{"compound": "NbSrO3", "space_group": "P4/mbm", "method": "AM05", "remark": "doubtful: it includes the strain energy of another functional's geometry", "total energy with respect to the I4/mcm structure [meV per atom]": -4.16}
{"compound": "fluorite-type CuAl2", "method": "r²SCAN+rVV10", "remark": "doubtful: it includes the strain energy of another functional's geometry", "total energy with respect to the I4/mcm structure [meV per atom]": -37.07}